## orthorhombic NiMgB (No. 62)
r2SCAN meta-GGA results
width of the energy window where the principal components of Re ε differ in sign: 0.00 eV
chroma in the L*a*b* color space: 2
color coordinate L*: 81
a* (+ red, − green): 2
CIE b*: 1
minimum plasma energy over polarizations: 3.54 eV

## β-AlLuB4
r2SCAN meta-GGA results
width of the energy window where the principal components of Re ε differ in sign: 0.00 eV
chroma in the L*a*b* color space: 4
color coordinate L*: 74
a* (+ red, − green): 3
CIE b*: 2
minimum plasma energy over polarizations: 3.19 eV

## D022 NbPd3 (I4/mmm)
r2SCAN+rVV10 results
width of the energy window where the principal components of Re ε differ in sign: 0.00 eV
chroma in the L*a*b* color space: 9
color coordinate L*: 79
a* (+ red, − green): 3
CIE b*: -8
minimum plasma energy over polarizations: 3.65 eV

## SrAu2Ga2 (P4/nmm)
r2SCAN meta-GGA results
width of the energy window where the principal components of Re ε differ in sign: 0.00 eV
chroma in the L*a*b* color space: 2
color coordinate L*: 87
a* (+ red, − green): -1
CIE b*: 2
minimum plasma energy over polarizations: 3.75 eV